{"compound": "Au3Cd", "space_group": "Pm-3m", "method": "r2SCAN", "plasma frequency [eV]": 8.56, "rms Fermi velocity [×10⁵ m/s]": 13.2, "resistivity times mean free path [×10⁻¹⁶ Ω m²]": 9.04}
{"compound": "monoclinic SrNb3O7N", "space_group": "Cm, #8", "method": "r2SCAN", "shear modulus [GPa]": 47.3, "Young's modulus [GPa]": 126, "Poisson ratio": 0.33, "density [g/cm³]": 4.74, "hydrostatic bulk modulus [GPa]": 117, "universal anisotropy index": 0.41}
{"compound": "Ga5Al", "space_group": "P21/m", "method": "r2SCAN", "volume [Å³/atom]": 18.0}
{"compound": "rhombohedral intermetallic MgHf3Ir4", "space_group": "R-3m, #166", "method": "r2SCAN", "field gradient Vzz (Mg) [×10²¹ V/m²]": 0.22, "field gradient's asymmetry (Mg)": 0.00, "quadrupole coupling size (Mg) [MHz]": 1.05, "highest NQR line (Mg) [MHz]": 0.316}